- W2MoSe2S2Te2 (Cm): HSE06+D3 mean atomic volume 21 Å^3/atom
- Co2PtNiCu4 intermetallic (P3m1): optB88-vdW calculated bandgap energy 0.0 eV
- PbZrF6 (Cmme), (110) surface, 15.6 Å film: GGA-PBEsol E_vac − E_VBM 8.4 eV
- Sr2Ru3O8 (strontium ruthenium oxide) (C2/m): r2SCAN meta-GGA magnetic moment 0.5 μB per atom
- Cu2BiSbS2F4 (Amm2): vdW-DF-cx (remark: doubtful: it relaxed to a cell whose proportions differ from the given one's by over 8%) formation energy from the elements -1.4 eV atom⁻¹
- AlAsO4(100) (P21), 13.3 Å thick film: GGA-PBEsol (remark: doubtful: a missing or small moment may come from starting with too little spin, or none) calculated bandgap energy 0.0 eV
- Ga2Al3P4As(010) (Imm2), 3.9 Å thick film: HSE06 hybrid DFT surface energy 0.7 J/m2
- YSc2Te4 (yttrium scandium telluride) (C2/m): SevenNet-l3i5 (machine-learned potential) formation energy from the elements -1.3 eV atom⁻¹
- CrTaC2 (P4/mmm), (110) surface, 4.3 Å film: DFT-LDA calculated bandgap energy 0.0 eV
- CoPd4Al5 intermetallic (P4/mmm), (101) slab, 5.8 Å thick film: HSE12s (remark: doubtful: it includes the strain energy of another functional's geometry) surface energy 1.9 J/m2
- InAl3N4 (indium aluminum nitride) (Cmmm), neutral N-site vacancy (V_N) (next to 4 Al and 2 In), supercell of 32 atoms: PBEsol+D3(BJ) calculated widest gap in the density of states around EF 2.381 eV, calculated energy separation between the highest filled and lowest empty states 0.000 eV
- InGa7AsP7 (Pm), far pair: HSE06 hybrid DFT unit-cell edge length a 7.848 Å, b-axis length 7.851 Å, unit cell dimension c 11.08 Å, shortest As–As distance 6.702 Å
- Au8CuGe2 (gold copper germanide) (C2/m): r2SCAN meta-GGA (remark: without LO-TO splitting) maximum zone-center phonon frequency (no LO-TO splitting) 182 cm-1
- YNiCuZn intermetallic (R3m), (11-20) slab, 4.1 Å thick film: GGA-PBEsol surface energy 1.5 J/m2
- InCoF6 (R-3), Zn substituting for In, 1 in 4: r2SCAN meta-GGA unit-cell edge length a 5.077 Å, unit cell dimension c 13.81 Å, mean dopant-site bond length (CN = 6) 2.038 Å, relative change in volume per atom -1.691 %
- In3N2P (Cmc21), In-site Mg (Mg_In) (site 3 of 3), 1 of 12 replaced: DFT-LDA N(E) within ~0.4 eV of EF 0.107 states/eV per atom
- Be3ZnO4 (beryllium zinc oxide) (I-42m), (100) slab, 10.0 Å thick film: HSE06 hybrid DFT E_vac − E_VBM 7.6 eV
- ScPdNiGa intermetallic (F-43m), Sc-site Ta (Ta_Sc), 1 of 8 replaced: r²SCAN+SOC N(E) within ~0.4 eV of EF 0.566 states/eV per atom
- Ir2Cu3Al5 intermetallic (C2/m), Cu-site Zn (Zn_Cu) (10-fold site), 1 of 12 replaced: r²SCAN+SOC N(E) within ~0.4 eV of EF 0.305 states/eV per atom
- V3Mo2Cr4 (P-3m1), (10-10) surface, 14.4 Å film: N12 N(E) within ~0.2 eV of EF 0.843 states/eV per atom
- ScOCl (Pmmn): rVV10 (remark: doubtful) me* 1.85 m₀
- Y5Sc3As4P4 (C2/m): HSE06 hybrid DFT formation energy from the elements -1.7 eV atom⁻¹
- WCo intermetallic (R-3m), (11-20) slab, 4.0 Å thick film: optB88-vdW (remark: doubtful: it includes the strain energy of another functional's geometry) surface energy 2.8 J/m2
- PtPdTe3Se (P3m1), ultrathin sheet, 3L: DFT-LDA N(E) within ~0.2 eV of EF 0.450 states/eV per atom
- Pd7WAl16 (Fmmm), close pair: HSE03 (remark: doubtful: it includes the strain energy of another functional's geometry) pair interaction energy E_int (negative values indicate attraction) -0.716 eV
- rutile CrO2 (P42/mnm): HSE06 hybrid DFT magnetic moment 0.7 μB per atom [expt.: saturation moment per atom = 0.67 μB (rutile, magnetization)]
- Pt2S3Se (P2/m): r²SCAN+D3(BJ) calculated bandgap energy 0.6 eV
- Nb5Si3 (niobium silicide) (Fmmm), Si-site Pd (Pd_Si) (9-fold site), 1 of 12 replaced: GGA-PBEsol N(E) within ~0.4 eV of EF 0.429 states/eV per atom
- FeCoPt4Ni6 (Immm): PET-OMat-S (machine-learned potential) transverse acoustic velocity vT in polycrystalline form 2.548 km s⁻¹, Debye characteristic temperature from elastic data 363.0 K
- Ir3RhAl4 intermetallic (I4/mmm): HSE06 hybrid DFT N(E) within ~0.4 eV of EF 0.226 states/eV per atom
- Ga3Al5As6Sb2 (R3m): DFT-LDA formation energy from the elements -0.3 eV atom⁻¹
- Mg4Zr5 intermetallic (I4/mmm), (100) slab, 4.7 Å thick film: HSE12s (remark: doubtful: it includes the strain energy of another functional's geometry) surface energy 1.5 J/m2